Calculated properties

amorphous In-Ga-Zn oxide (In:Ga:Zn = 3:1:2), Zn atom (bonded to 4 O; 4.00 Å from the defect) at an O vacancy holding one H (charge -1; as H on metal; the missing O was bonded to 1 In, 1 Ga and 2 Zn; nearest metals Ga at 2.0 Å, Zn at 2.1 Å, Zn at 2.1 Å, In at 2.5 Å and Ga at 3.3 Å) / LAK on r2SCAN geometries (remark: such values missed their lab check; a learned potential made the glass; it may ionize in a larger cell; metals trap two of the electrons, and in HSE06 such forms are almost never as stable as charge +1) / quadrupole coupling C_Q of ⁶⁷Zn: 22.3 MHz
amorphous Ga-Zn-O with Ga:Zn = 1:5, Zn atom (bonded to 4 O; 2.86 Å from the defect) at interstitial H (charge -1; as H on metal; nearest metals Zn at 1.8 Å, Zn at 1.8 Å, Zn at 2.6 Å, Zn at 2.8 Å and Zn at 2.8 Å) / r2SCAN meta-GGA (remark: such values missed their lab check; a learned potential made the glass; usually not the lowest form at this charge) / quadrupole coupling C_Q of ⁶⁷Zn: -17.0 MHz / field-gradient asymmetry η: 0.62
In-Ga-Zn oxide (amorphous, 2:1:2 metal atomic ratio), Zn atom (bonded to 3 O and 1 H; to 4 O without the defect; 1.71 Å from the defect) at an O vacancy with one H 2.3 Å away (charge -1; as H on metal; the missing O was bonded to 2 In and 1 Zn; the metals nearest to the vacant site are In at 1.6 Å, In at 1.8 Å, Zn at 2.3 Å, Zn at 2.8 Å and Zn at 3.3 Å) / HSE06 on r2SCAN geometries (remark: such values missed their lab check; a learned potential made the glass; metals trap two of the electrons, and in HSE06 such forms are almost never as stable as charge +1) / quadrupole coupling C_Q of ⁶⁷Zn: 34.1 MHz
amorphous In-Zn-O with In:Zn = 1:3, Zn atom (bonded to 4 O; to 5 O without the defect; 2.75 Å from the defect) at an O vacancy with one H 4.1 Å away (charge -1; as H on metal; the missing O was bonded to 1 In and 3 Zn; the metals nearest to the vacant site are In at 1.4 Å, Zn at 1.8 Å, Zn at 2.1 Å, Zn at 2.7 Å and Zn at 3.3 Å) / LAK on r2SCAN geometries (remark: such values missed their lab check; a learned potential made the glass; it may ionize in a larger cell; metals trap two of the electrons, and in HSE06 such forms are almost never as stable as charge +1; the sign means little, as η is near 1) / quadrupole coupling C_Q of ⁶⁷Zn: -21.1 MHz